Calculated properties

With HSE06 hybrid DFT, we obtain for a (0 1 0)-oriented surface of In4AlAs2Sb3 (Cm) (slab thickness = 6.7 Å) a theoretical energy band gap of 0.8 eV. With HSE06@PBE, we obtain for magnesium oxide (P4_2/mnm) a theoretical energy band gap of 5.2 eV. Experiment gives MgO (phase not stated) a band gap of 7.8 eV (bulk value, approximate).